crystal  space group  case  theory  remark  result
β-Si₃N₄(0001) terminated with 6.0 NH₂ and 6.0 NH groups per nm²  -  reaction N-H* + B(OEt)3 → N-B(OEt)2* + EtOH (first ligand exchange), 1.50 nm² surface cell  r²SCAN+rVV10  this method missed its lab check on barriers  activation energy E_a measured from the adsorbed state 1.29 eV; saddle-point energy relative to the reactant asymptote 0.51 eV; ΔE‡_rev (adsorbed products → TS) 0.95 eV; overall barrier E_b (biggest climb from any state to a downstream state, up to and including desorption) 1.29 eV
the reaction Ru(CO)4* + O* → Ru(CO)3* + CO2* on Ru(0001) precovered with 5.0 O per nm²  -  1.59 nm² cell  rev-vdW-DF2  the barrier may be too low, as DFT didn't follow the whole path; DFT didn't follow the whole path  d_TS(Ru-O), breaking bond 2.72 Å; C-O bond length in the transition state (forming bond) 1.87 Å; modulus of the imaginary harmonic frequency of the transition structure on a rigid slab 440 cm^-1; net adsorbate charge at the transition state from Bader analysis -1.15 e; ZPE difference between transition state and initial state -0.03 eV
reaction Co(Me-amd)2* → Co(Me-amd)* + Me-amd* on Si-terminated CoSi2(111) precovered with 8.1 Cl per nm²  -  1.49 nm² cell, Me-amd: N,N'-dimethylacetamidinate  harmonic transition-state theory on r²SCAN+rVV10//rev-vdW-DF2  the same calculation in rev-vdW-DF2 missed its lab check on clean surfaces' barriers; the surface itself rearranges; the layer rearranges into a higher form than its reference, and a lower one may exist; only an estimate, as no saddle converged; may be too fast, as any rise to the separated fragments isn't counted; may be bound too weakly, as this method favours another spin  base-10 logarithm of the reaction probability per incident gas molecule at 300 °C, if not blocked by the layer -19.4
bixbyite indium(III) oxide  Ia-3  Cd_In, charge +1, spin 1, on the In site with 6 O at a mean 2.19 Å, about C2 symmetry, nucleus: In with 6 O at 2.15 to 2.27 Å, 2.27 Å from the atom with the most spin, mean of 2 alike  HSE  a lower, rearranged state exists; the isotropic part lacks core polarization  ¹¹⁵In HFC tensor principal value closest to zero -39.3 MHz; principal ¹¹⁵In hyperfine coupling constant of intermediate magnitude -40.0 MHz; ¹¹⁵In hyperfine A-tensor eigenvalue with the largest absolute value -41.8 MHz
clean W(110) surface  -  C atom (bonded to 2 H and 2 C; C-C 1.52 Å) of intact adsorbed BuSH, coverage 0.88 × 10¹⁴ cm⁻²  r²SCAN on r²SCAN+rVV10 geometries  at best metastable, as a reacted form is lower; the hole is probably overscreened in this small cell; a charge-transfer final state, so the main line may lie higher  final-state Bader charge of C, including the core-hole charge -1.08 e; number of electrons gained by the adsorbate on core-hole formation from Bader analysis, which overestimates the charge transfer 0.41
GaP  F-43m  As on Ga's site at the Ga core of the 90° Shockley partial, Burgers vector 1/6⟨112⟩, line along ⟨110⟩, glide plane (111), core structure: glide set, with the double-period reconstruction, one defect per 15.4 Å of line  HSE06 on r²SCAN geometries  the same calculation in r2SCAN missed its lab check in Si  binding energy to the dislocation in charge state 0 (positive = attractive) 1.55 eV
h-BN  P63/mmc  Al on B's site next to Be on B's site, at the measured lattice, charge -1  r²SCAN  such values missed their lab check  initial-state N 1s BE shift vs. pristine bulk (one atom, 0.7 Å from defect center) -1.87 eV; initial-state N 1s BE shift vs. pristine bulk (one atom, 2.3 Å from defect center) -2.17 eV; initial-state N 1s BE shift vs. pristine bulk (one atom, 2.5 Å from defect center) -1.95 eV; initial-state N 1s BE shift vs. pristine bulk (one atom, 2.6 Å from defect center) -2.32 eV; initial-state N 1s core-level binding-energy shift relative to the perfect crystal (single atom 2.7 Å from the defect center, lower value of the 2 inequivalent sites at that distance) -1.77 eV; initial-state chemical shift of the nitrogen 1s binding energy, referenced to the perfect lattice, for the atom with the higher value of 2 distinct kinds lying 2.7 Å from the centre of the defect 0.02 eV
F–Si(100)(2×1) with one Si–F bond per dimer atom  -  N atom (bonded to 2 C and Ti; one of 3 alike) of intact adsorbed Ti(NMe2)4, coverage 0.85 × 10¹⁴ cm⁻²  HSE06 ΔSCF on r²SCAN+rVV10 geometries  not checked against measurements; partly dissociated, with a bond stretched by over 18%; at best metastable, as a reacted form is lower  shift in nitrogen 1s binding energy from that of nitrogen bonded to 2 C and Ti in gaseous tetrakis(dimethylamino)titanium 1.10 eV
Si–O cleavage by H₃PO₄ at SiF₂-O in the SiF₂O(SiH₂O) ring (strained-SiO₂ cluster model, aqueous)  -  3 additional explicit H₂O, etchant at 1 mol L⁻¹, associative reaction path  PBE0-D3(BJ)/SMD//B3LYP-D4  this method missed its lab check; the change with temperature is unreliable  lg(k/s⁻¹) per bond from Eyring theory at 80 °C and c(etchant) = 1 mol/L 5.2; lg(k/s⁻¹) per bond from Eyring theory at 160 °C and c(etchant) = 1 mol/L 5.9
interfacial Pd in the Rh(111)/Si₃N₄(0001) coincidence interface (beta polymorph of Si₃N₄)  -  A = 1.56 nm² per solute, coincidence lattice of 25:3 surface meshes, azimuthal rotation 30°, Si₃N₄ strained by 2% and 2%  r²SCAN  not checked against measurements; an idealized interface, with no sites tried inside the Si3N4  solute binding energy at the most stable site relative to a substitutional site in bulk Rh, negative if bound -0.51 eV
gas-phase reaction ScBr₂F + HF → ScBrF₂ + HBr  -  -  r²SCAN-D4//ωB97X-D3(BJ)  the same calculation in ωB97M-V missed its lab check on transition metals' reaction enthalpies  molar reaction enthalpy Δ_rH at T = 298 K -20.1 kJ mol⁻¹
F at a subsurface interstitial site of the Si/Ti-terminated TiSi(210) surface  -  axes b < c < a, the most weakly bound atom of an adsorbed layer of 5.1 F atoms/nm² (5 per cell), with the others left on the surface, most stable site up to 2.15 Å deep  BEEF-vdW on rescaled rev-vdW-DF2 geometries  the same calculation in rev-vdW-DF2 missed its lab check on pure metals  energy with respect to surface-adsorbed F 1.87 eV
substitutional Nb at the Mo site 3.1 Å below the Si-terminated (112) surface of tetragonal MoSi₂  -  -  BEEF-vdW on rescaled rev-vdW-DF2 geometries  the same calculation in rev-vdW-DF2 missed its lab check on pure metals  substitution energy E_sub (Nb on the Mo site, elemental solid reference states) 0.23 eV; segregation energy relative to the equivalent site 5.0 Å below the surface (negative if this site is favored) -0.06 eV
elementary step AlHF* → AlF* + H* at the Al/Ru-terminated (110) surface of RuAl  -  -  optB88-vdW//rev-vdW-DF2  the same calculation in rev-vdW-DF2 missed its lab check; the top lies below the separated reactants or products  forward barrier E_a,fwd, referenced to the adsorbed reactant 0.04 eV
Ta at the CSL interface of Rh(111) with two graphene layers  -  one solute atom in 0.81 nm², cells matched 13:16 at the surfaces, in-plane twist 13.9°, graphene strains -1.6% and -1.6%  RPBE+D4  the same calculation in r2SCAN missed its lab check; an idealized interface, with no sites tried inside the graphene; its dispersion energy is unsure; its electronic state is unsure  effect of solute on work of separation, per solute atom, Rice-Wang (positive = cohesion-enhancing, negative = embrittling), Rh-side fracture surface carrying the solute 0.13 eV
interstitial O near the interface of orthorhombic HfO2(100) on amorphous SiO2  -  0.1 Å into the orthorhombic HfO2 from interface 1, bonded to 4 Hf at charge +1, bonded to 3 Hf at charge -2  HSE  one site in one model; its depth differs with its charge; this method missed its lab check  a_iso (17O, atom with the most spin, q = -1) -71.6 MHz